First-principles data

When interstitial carbon just below the ruthenium (10-11) surface (C coverage of 1.5 atoms/nm², most favorable site 2.15 to 4.3 Å beneath the surface) is calculated with RPBE on rescaled rev-vdW-DF2 geometries (remark: the same calculation in rev-vdW-DF2 missed its lab check on pure metals), the ΔE_abs of C vs. gas-phase CH4 − 2 H2 (negative = exothermic) is 2.85 eV and the energy with respect to surface-adsorbed C is 1.99 eV.
We ran rev-vdW-DF2 on interstitial F in the subsurface of Si/Ti-terminated TiSi(210) (axes b < c < a, 1.0 F atoms/nm², most stable site up to 2.15 Å deep) (remark: this method missed its lab check on pure metals; a host atom moved far off its site) and found that its E_abs of F (gas ref. HF − 0.5 H2, exothermic negative) is 1.19 eV and its energy with respect to surface-adsorbed F is 2.70 eV.